formula; case; functional; remark; result
an O vacancy near the interface of Al2SiO5 on GaN(0001); 0.8 Å into the amorphous Al2SiO5 from interface 1, the Ga face, (0001), of GaN against Al2SiO5, total charge 0, reaction: the O vacancy + H2 → 2 H on its cations; HSE; "one path at one site in one model; not checked against measurements"; "E_TS relative to neutral site + H2(g) 1.41 eV; energy of the reaction-path end point relative to the neutral site and H2 at infinite separation 0.19 eV"
an O vacancy near the interface of monoclinic HfO2(001) on amorphous SiO2; 0.5 Å into the monoclinic HfO2 from interface 2, total charge 0, reaction: the O vacancy + H2 → 2 H on its cations; r²SCAN; "one path at one site in one model; not checked against measurements"; "E_TS relative to neutral site + H2(g) 1.43 eV; energy of the reaction-path end point relative to the neutral site and H2 at infinite separation -1.08 eV"
an O vacancy near the interface of HfSiO4 on Si(001); 2.7 Å into the amorphous HfSiO4 from interface 1, the upper (001) face of Si against HfSiO4, total charge 0, reaction: the O vacancy + H2 → 2 H on its cations; HSE; "one path at one site in one model; an end point may not be fully relaxed; more than one step, with one saddle converged; not checked against measurements"; E_TS relative to neutral site + H2(g) 0.88 eV